Calculated properties

AlSbSeTe2 (No. 160) / r2SCAN+rVV10 (remark: doubtful) / density of states within about 0.2 eV of the Fermi level: 0.018 states/eV per atom
Sr2ZrRuO6 (I4/m), -4.5% biaxial strain in the (001) plane / r²SCAN (remark: doubtful: the average over energy may be far from the value at the Fermi level itself, and can even change the other way) / density of states within about 0.2 eV of the Fermi level: 0.281 states/eV per atom
ordered TiTe0.25S0.75 (No. 187) / r²SCAN / density of states within about 0.2 eV of the Fermi level: 0.597 states/eV per atom
CrVF6Cl2 (No. 225) / LAK / density of states within about 0.2 eV of the Fermi level: 1.249 states/eV per atom / spin polarisation near the Fermi level: 99.99 % / largest spin moment on one atom: 2.429 μB